First-principles data

Ti5NbC3 (P31m) by r2SCAN → crystal density 5.095 g cm⁻³, mean nearest-neighbour (NN) spacing 2.121 Å, unit-cell parameter a 5.307 Å, lattice constant c 4.921 Å, average nearest-neighbor distance at the 3-coordinate Ti site 2.119 Å
Ti3S2Se2Te2 (P3m1) by LDA → density of states within about 0.2 eV of the Fermi energy 0.685 states/eV per atom
ScTiTaO6 (P-31c) by r2SCAN (remark: doubtful) → me* 1.91 m_e
NiCu4Al5 (P3m1) by PET-OMat-S (machine-learned potential) → elastic modulus C44 16.83 GPa, Hill-averaged Poisson ratio 0.386, vL (polycrystal) 5.183 km s⁻¹, polycrystalline transverse sound velocity 2.236 km s⁻¹, Debye characteristic temperature from elastic data 315.5 K
UCo4Sn (F-43m) by PET-OMat-S (machine-learned potential) → ΔHf -0.1 eV atom⁻¹
BiSbSe3 (P21/m) by r2SCAN → volume 31 Å^3/atom
Ga2AsBi (I-42d), at 1.5 GPa by r2SCAN → dilatation ΔV/V -2.510 %
Bi2Sb2STe5 (R3m), +2% uniaxial strain along [11-20], other dimensions held by rev-vdW-DF2 (remark: doubtful: the gap is so narrow that the bands may be inverted) → me* 0.17 m_e